r2SCAN meta-GGA predicts that ZrNbCN (space group P3m1, #156) has a DOS within ~0.4 eV of E$_{F}$ of 0.210 states/eV per atom.
r2SCAN meta-GGA predicts that LaCo$_{2}$ (space group P6/mmm, #191) has a DOS within ~0.4 eV of E$_{F}$ of 0.707 states/eV per atom, a spin polarisation near the Fermi level of -22.16 % and a max. atomic spin moment m$_{s}$ of 1.626 μB.